Ru(0001) with 1 ML of H in fcc sites, surface Ru atom (bonded to 2 H and 9 Ru, and to O of the adsorbate; level with the adsorbate-free surface's top heavy atom; one of 3 alike) beside reacted RuO4 (turned into HO4Ru (with H from the slab, on Ru)), surface concentration Γ = 0.99 nm⁻² by r²SCAN+rVV10 (remark: other products may be lower) => length of the Ru–H bond 1.89 Å, shortest Ru–Ru bond length 2.62 Å, max. Ru-Ru bond distance 2.74 Å, d(Ru–O_ads) 2.16 Å